crystal & symmetry & system & theory & N(E) within ~0.4 eV of E$_F$ [states/eV per atom] \\
\hline
GaAl$_5$ & P-3m1, trigonal & neutral Ga on the Al site (Ga$_{Al}$) (site 1 of 3), periodic cell with 24 atoms & TM & 0.407 \\